{"compound": "α-cristobalite SiO2(101) surface with 4.9 single silanol groups per nm²", "system": "band of the antisymmetric Ge-O stretch of OH bonded to Ge (mixed with the Ge-O stretch of O bonded to Ge and Hf; torsion of OH bonded to Ge; one mode per cell) at the reacting site after the step Ge-O-H* + Hf(NMe2)4 → Ge-O-Hf(NMe2)3* + HNMe2 (earlier: GeCl4 binds at O-H and loses Cl as HCl, then H2O replaces the grafted group's Cl with OH, releasing HCl (three times)), 1.6 nm² cell", "method": "r2SCAN+rVV10", "remark": "such values missed their lab check in r2SCAN+rVV10; the product may have lower forms", "harm. freq. [1/cm]": 768}
{"compound": "OH-terminated amorphous InGaZnO4 (6.9 OH nm⁻²)", "system": "band of the Ga-O stretch of O bonded to Ga and Si (mixed with the Si-O stretch of O bonded to Ga and Si; one mode per cell) at the reacting site before the step O-H* + O-SiH3* → (O)2SiH2* + H2 (earlier: SiH3(NiPr2) binds at O-H and loses NiPr2 as HNiPr2), 1.2 nm² cell", "method": "rev-vdW-DF2", "remark": "such values missed their lab check in r2SCAN+rVV10; one small patch, and a learned potential made the glass", "harm. freq. [1/cm]": 502}
{"compound": "clean Si(001)-2×1", "system": "band of the scissor of BH2 bonded to C and Si (one mode per cell) at the reacting site after the step BH3(g) → BH2* + H* (at the two atoms of one dimer (bare Si and bare C)), 2.4 nm² cell", "method": "r2SCAN+rVV10", "remark": "the product may have lower forms", "harm. freq. [1/cm]": 1211, "harmonic frequency with H replaced by D [1/cm]": 862}
{"compound": "4H-SiC(0001):OH (1 OH per top Si)", "system": "band of the O-H stretch of hydrogen-bonded OH bonded to Si (the 2nd highest in wavenumber of 3 such; one mode per cell) at the reacting site after the step O-H* + HfCl4 → O-HfCl3* + HCl, 1.0 nm² cell", "method": "r2SCAN+rVV10", "remark": "an idealized termination; the product may have lower forms", "harm. freq. [1/cm]": 3524, "harmonic frequency with H replaced by D [1/cm]": 2568}
{"compound": "Ge", "system": "substitutional C dopant paired with a substitutional N dopant, at the measured lattice, charge -3, C1 symmetry, local vibrational mode: the 5th highest of 5", "method": "r2SCAN", "harm. freq. [1/cm]": 312, "ν̃_harm (¹⁴N → ¹⁵N at the defect's N) [1/cm]": 307, "harmonic wavenumber ν̃ with the defect's carbon-12 atom replaced by carbon-13 [1/cm]": 311}
{"compound": "wurtzite GaN", "space_group": "P63mc", "system": "As on N's site next to Be on Ga's site, charge +1, Cs symmetry, local vibrational mode: the 3rd highest of 7, mostly of atoms other than the defect's Be, in a phonon gap", "method": "RPBE at r2SCAN's lattice", "remark": "its lab check passed, but had no case like this; the structure may be metastable in r2SCAN; the structure changed as it relaxed", "harm. freq. [1/cm]": 510}
{"compound": "AlAs", "system": "C-for-As substitution, charge -1, Td symmetry, local vibrational mode: the 2nd highest of 4, mostly of atoms other than the defect's C, 3-fold degenerate, in a phonon gap", "method": "HSE06 at r2SCAN's lattice", "remark": "its lab check passed, but had no case like this", "harmonic vibrational frequency (64-site supercell, single k-point) [1/cm]": 312}
{"compound": "InP", "system": "S-for-P substitution paired with a H interstitial defect, charge 0, C3v symmetry, local vibrational mode: the 4th highest of 4 found about its light atoms, in a phonon gap", "method": "r2SCAN", "remark": "its lab check passed, but had no case like this; the structure may be metastable in r2SCAN", "harm. freq. [1/cm]": 197, "harmonic frequency with ³⁴S substituted for the defect's ³²S [1/cm]": 193}
{"compound": "β-Si3N4(0001) with 6.0 NH2 and 6.0 NH per nm²", "system": "gain peak (mostly the N-H stretch of hydrogen-bonded NH bonded to two Si) in the infrared difference spectrum (after less before, reacting groups only, field normal to the surface, 20 cm-1 line width) of the step N-HfCl(NH2)2* + NH3 → N-Hf(NH2)3* + HCl (earlier: HfCl4 binds at N-H and loses Cl as HCl, then NH3 replaces the grafted group's Cl with NH2, releasing HCl (twice)), 1.5 nm² cell", "method": "r2SCAN+rVV10", "remark": "such values missed their lab check in r2SCAN+rVV10; the product may have lower forms", "harm. freq. [1/cm]": 3408}
{"compound": "hydroxylated m-HfO2(001) with 7.6 bridging OH/nm²", "system": "band of the bend of OH bonded to two Hf (the 2nd highest in wavenumber of 5 such; 4 modes per cell) at the reacting site before the step O-H* + HfCl4 → O-HfCl3* + HCl, 1.1 nm² cell", "method": "r2SCAN+rVV10", "remark": "such values missed their lab check in r2SCAN+rVV10", "intensity-weighted mean harmonic frequency [1/cm]": 723, "harmonic frequency with H replaced by D [1/cm]": 548}
{"compound": "bare Al(111)", "system": "band of the antisymmetric deformation of CH3 bonded to C (5 modes per cell) at the reacting site after the step Ru(dmbd)(CO)3 → Ru(dmbd)(CO)2* + CO* (dmbd = 2,3-dimethylbutadiene), 1.1 nm² cell", "method": "r2SCAN+rVV10", "remark": "such values missed their lab check in r2SCAN+rVV10; the product may have lower forms", "intensity-weighted mean harmonic frequency [1/cm]": 1463, "harmonic frequency with H replaced by D [1/cm]": 1081}
{"compound": "tetragonal GeO2", "system": "Si-for-Ge substitution paired with a H interstitial defect, charge +1, Cs symmetry, local vibrational mode: the 2nd highest of 4, a bend or wag of H across its bond to O", "method": "RPBE at r2SCAN's lattice", "harm. freq. [1/cm]": 1249}
{"compound": "Ir(111) with no preadsorbed species", "system": "band of the symmetric W-Cl stretch of Cl bonded to Ir and W (one mode per cell) at the reacting site after the step WCl5 → WCl4* + Cl*, 1.0 nm² cell", "method": "rev-vdW-DF2", "remark": "such values missed their lab check in r2SCAN+rVV10; the product may have lower forms", "harm. freq. [1/cm]": 304}
{"compound": "bare MgO(100)", "system": "band of the rock of CH3 bonded to Mg and Si (mixed with the rock of CH3 bonded to Si; the lower in wavenumber of 2 such; 2 modes per cell) at the reacting site after the step SiMe3(NMe2) → SiMe3* + NMe2*, 1.4 nm² cell", "method": "HSE06-D3(BJ)", "remark": "such values missed their lab check in r2SCAN+rVV10; the product may have lower forms", "intensity-weighted mean harmonic frequency [1/cm]": 702}
{"compound": "Si0.5Ge0.5(100)-(2×1), with one H on each dimer atom", "system": "band of the rock of CH3 bonded to Si (the 3rd highest in wavenumber of 3 such; one mode per cell) at the reacting site after the step Si-H* + SiMe3(NMe2) → Si-SiMe3* + HNMe2, 1.2 nm² cell", "method": "rev-vdW-DF2", "remark": "one random arrangement of the alloy; the product may have lower forms", "harm. freq. [1/cm]": 664}
{"compound": "Cu(110) with no preadsorbed species", "system": "gain peak (mostly the antisymmetric C-H stretch of CH3 bonded to Si; the higher in wavenumber of 2 such) in the infrared difference spectrum (after less before, reacting groups only, field normal to the surface, 20 cm-1 line width) of the step SiMe3(NMe2) → SiMe3* + NMe2*, 1.1 nm² cell", "method": "r2SCAN+rVV10", "remark": "such values missed their lab check in r2SCAN+rVV10; the product may have lower forms", "harm. freq. [1/cm]": 3090}
{"compound": "AlN", "system": "Li-for-Al substitution paired with a Si-for-Al substitution, charge -1, C1 symmetry, local vibrational mode: the only one, mainly a stretch of N-Si", "method": "r2SCAN", "remark": "may lie within the host's longitudinal optical band", "harm. freq. [1/cm]": 931, "ω_harm (defect ²⁸Si → ³⁰Si) [1/cm]": 925, "harmonic frequency ω with nitrogen-15 substituted for one nitrogen-14 atom at a distance of 1.71 Å from the defect's silicon [1/cm]": 913}
{"compound": "hexagonal La2O3", "space_group": "P-3m1", "system": "N-for-O substitution paired with a N-for-O substitution, charge +3, at a 4-fold site of O, C2h symmetry, local vibrational mode: the only one, mainly a stretch of N-N", "method": "r2SCAN", "remark": "its lab check passed, but had no case like this", "harm. freq. [1/cm]": 1884, "harmonic vibrational wavenumber after double ¹⁴N → ¹⁵N substitution of the defect's two N atoms [1/cm]": 1821}
{"compound": "hydroxylated α-Al2O3(0001), with 15.3 bridging OH per nm²", "system": "band of the O-H stretch of weakly hydrogen-bonded OH bonded to two Al (the 3rd highest in wavenumber of 3 such; one mode per cell) at the reacting site after the step Ru(dmbd)(CO)3 → Ru(dmbd)(CO)2* + CO (dmbd = 2,3-dimethylbutadiene), 1.4 nm² cell", "method": "PBEsol", "remark": "such values missed their lab check in r2SCAN+rVV10; the product may have lower forms", "harm. freq. [1/cm]": 3530}
{"compound": "2H-MoS2", "system": "F-for-S substitution paired with an O-for-S substitution, 2H polytype, at the measured lattice, charge 0, Cs symmetry, local vibrational mode: the highest of 4", "method": "RPBE", "harm. freq. [1/cm]": 513}
{"compound": "cubic diamond (C)", "system": "substitutional As dopant paired with interstitial C, charge -1, Cs symmetry, further mode above the host's phonon bands: the 3rd highest of 3 calculated, largest on a C with 4 C as neighbours", "method": "r2SCAN", "remark": "the defect has a further local mode, which wasn't calculated", "harm. freq. [1/cm]": 1413}
{"compound": "Ru(0001) with no preadsorbed species", "system": "band of the C-H stretch of CH bonded to two C and Ru (7 modes per cell) at the reacting site after the step RuCp2 → C10H9Ru* + H* (RuCp2 dissociates at a C-H bond of a ring), 1.0 nm² cell", "method": "PBEsol", "remark": "such values missed their lab check in r2SCAN+rVV10; the product may have lower forms", "intensity-weighted mean harmonic frequency [1/cm]": 3152}
{"compound": "ZnO", "system": "Al-for-Zn substitution paired with a Mg-for-Zn substitution, charge +1, Cs symmetry, local vibrational mode: the 3rd highest of 9", "method": "RPBE at r2SCAN's lattice", "remark": "its lab check passed, but had no case like this", "harm. freq. [1/cm]": 686}